When copper substituting for nickel in tetragonal NiTeO [P4/nmm] (1 in 8) is calculated with DFT-PBEsol (remark: doubtful), the total spin magnetic moment of the cell is 0.513 Bohr magnetons.
When chromium substituting for silicon in tetragonal Ba3SiO5 [I4/mcm] (1 in 4) is calculated with DFT (r2SCAN), the total spin magnetic moment of the cell is 2 Bohr magnetons and the highest spin moment of any atom is 1.563 Bohr magnetons.